Computed values

HISS gives missing O atom near the interface of a HfO2 film on GaAs(110) (a-HfO2, 3.2 Å from interface 1 = upper GaAs(110) surface in contact with HfO2, 4×Hf coordination) (remark: one site in one model; shallow levels aren't counted; a lower structure may be missing) a thermodynamically stable charge state for EF at the GaAs valence band maximum of 2 e and a stable charge state at the CBM of GaAs of 0.00 e.